Crystal  System  Theory  Remark  Result
(1̄11)-oriented monoclinic ZrO₂ after surface hydroxylation (4.5 × 10¹⁴ OH/cm² in bridging sites)  O atom (in C3H5O2; bonded to C; accepting 2 H bonds from O) of reacted EtCOOH (split into C3H5O2 (on Zr) and H (on O)), θ = 0.75 nm⁻²  r2SCAN ΔSCF on r2SCAN+rVV10 geometries  not checked against measurements; other products may be lower  core-level O 1s binding-energy shift (relative to O bonded to C in gaseous EtCOOH) -1.75 eV; initial-state part of the O 1s shift (relative to O bonded to C in gaseous EtCOOH) -0.03 eV; final-state (screening) part of the O 1s shift (relative to O bonded to C in gaseous EtCOOH) -1.72 eV
amorphous InGaZnO4 of low density (4.75 g/cm³)  O atom (of those within 4 Å) whose 1s level changes most at an O vacancy holding one H (charge -1; with two electrons trapped on metals)  r2SCAN ΔSCF  not checked against measurements; a learned potential made the glass; without the cell's charged background, about 0.2 eV higher per unit of positive charge; some sites may ionize in a larger cell; some sites aren't minima in HSE06; some sites include a lasting rearrangement of the glass; most sites are probably less stable than at charge +1  avg. ΔBE(O 1s) (24 sites, vs. mean O BE of the defect-free film) -0.64 eV; O 1s binding energy minus its mean over O atoms in the defect-free film, lowest of 24 sites -1.39 eV; highest O 1s core-level shift among 24 sites, relative to the mean O 1s binding energy of the defect-free film 0.18 eV; relative O 1s binding energy (O mean in the defect-free film set to zero), mean across the 3 sites with 1 Ga + 2 Zn coordination -0.53 eV; relative O 1s binding energy (O mean in the defect-free film set to zero), mean across the 3 sites with 2 In + 1 Zn coordination -1.28 eV; avg. ΔBE(O 1s) (6 sites bonded to 1 In + 1 Ga + 1 Zn, vs. mean O BE of the defect-free film) -0.62 eV
a-InGaZnO (In:Ga:Zn = 10:1:1)  O atom (neighbours In at 2.19 Å (which has 6 O), In at 2.20 Å (5 O), In at 2.25 Å (6 O)), melt-quench model no. 4, without defects  r2SCAN ΔSCF  not checked against measurements; a learned potential made the glass  ΔBE(O 1s) relative to the O mean in the defect-free film -0.22 eV
SiO₂/Si(001) stack (structure 2)  O atom (bonded to 2 Si at 1.61 to 1.62 Å with an angle of 159°; 3.5 Å from the defect's centre; 0.2 Å into the Si from the interface) at a Si dangling bond (backed by three O) (charge 0; spin moment 1 μB; 2.6 Å into the amorphous SiO2 from the interface) in a stack  HSE06 ΔSCF  atoms' shifts narrowly missed their lab check; one small model of the interface; the mean of any spin-split line  ΔE_B(O 1s) relative to the same atom in the defect-free system 0.01 eV
amorphous In-Zn oxide (In:Zn = 1:3)  O atom (of those within 4 Å) whose 1s level changes most at an O vacancy (charge 0)  r2SCAN ΔSCF  not checked against measurements; a learned potential made the glass; most sites may ionize in a larger cell; some sites aren't minima in HSE06; some sites include a lasting rearrangement of the glass  average O 1s binding energy shift of the 3 O atoms coordinated by 4 Zn, with respect to the O average in the defect-free film 0.02 eV
amorphous In-Ga-Zn oxide (In:Ga:Zn = 1:3:6)  O atom (of a hydroxyl; neighbours Zn at 1.99 Å (which has 5 O), Zn at 2.00 Å (5 O), Ga at 2.21 Å (5 O); H at 0.989 Å; 0.99 Å from the defect) at interstitial H (charge -1; as a hydroxyl; nearest metals Zn at 2.4 Å, Zn at 2.4 Å, Zn at 2.6 Å, Ga at 2.7 Å and Ga at 2.8 Å)  r2SCAN ΔSCF  a learned potential made the glass; metals trap two of the electrons, and in HSE06 such forms are almost never as stable as charge +1; includes a lasting rearrangement of the glass; without the cell's charged background, about 0.2 eV higher per unit of positive charge  ΔBE(O 1s) relative to the O mean in the defect-free film 0.47 eV
α-cristobalite SiO2(101) with 4.9 single silanols per nm²  O atom (in Cl3H2HfO3Zr; bonded to H, Hf and Zr) of the adsorbed product of the step Hf-O-H* + ZrCl4 → Hf-O-ZrCl3* + HCl (earlier: HfCl4 binds at O-H and loses Cl as HCl, then H2O replaces the grafted group's Cl with OH, releasing HCl (three times)), coverage 0.61 per nm²  HSE06 ΔSCF on r2SCAN+rVV10 geometries  not checked against measurements; the product may have lower forms  O 1s XPS peak shift in binding energy, referenced to O with 2 bonded H neighbours in H₂O vapour -1.40 eV
bare Rh(111)  O atom (bonded to C, and to 2 Rh of the surface) of intact adsorbed HCHO, coverage 1.01 per nm²  PBEsol ΔSCF on r2SCAN+rVV10 geometries  not checked against measurements  O 1s CLS vs. C-bonded O in gas-phase HCHO (WF of the adsorbate-free surface added) -3.57 eV
amorphous In-Zn oxide (In:Zn = 1:2)  O atom (neighbours Zn at 1.93 Å (which has 4 O), Zn at 1.96 Å (4 O), In at 2.22 Å (6 O), In at 2.32 Å (5 O)), defect-free, quenched sample 1  LAK ΔSCF on r2SCAN geometries  not checked against measurements; a learned potential made the glass  ΔBE(O 1s) relative to the O mean in the defect-free film 0.11 eV
(001)-oriented monoclinic HfO₂ on amorphous SiO₂  O atom (bonded to 1 Si at 1.59 Å and 1 Hf at 2.01 Å with an angle of 146°; 1.3 Å into the amorphous SiO2 from the interface) in a stack  PBEsol ΔSCF on HSE06 geometries  atoms' shifts narrowly missed their lab check; one small model of the interface; includes this model's interface dipole  O 1s BE shift vs. the mean BE inside m-HfO₂ -0.01 eV; initial-state part of the O 1s shift (relative to the mean line inside the monoclinic HfO2) -0.83 eV; final-state (screening) part of the O 1s shift (relative to the mean line inside the monoclinic HfO2) 0.82 eV
amorphous Y₂O₃ film on amorphous SiO₂  O atom (bonded to 5 Y at 2.17 to 2.79 Å; 5.0 Å into the amorphous Y2O3 from the interface) in a stack  PBEsol ΔSCF on HSE06 geometries  atoms' shifts narrowly missed their lab check; one small model of the interface  E_B − ⟨E_B⟩ for O 1s (average taken inside the amorphous Y₂O₃) 0.28 eV; initial-state component of the oxygen 1s chemical shift from the mean peak position inside the amorphous Y₂O₃ 0.31 eV; total minus initial-state O 1s core-level shift (both relative to the mean line inside the amorphous Y₂O₃) -0.03 eV
Ge(100)-p(2×2) (clean, buckled dimers)  O atom (bonded to H and C, and to Ge of the surface) of intact adsorbed MeOH, θ = 0.78 nm⁻²  PBEsol ΔSCF on r2SCAN+rVV10 geometries  not checked against measurements; less sure, as electrons probably drifted into a level that the hole pulls down  O 1s XPS chemical shift referenced to gaseous methanol (O bonded to H and C) -0.30 eV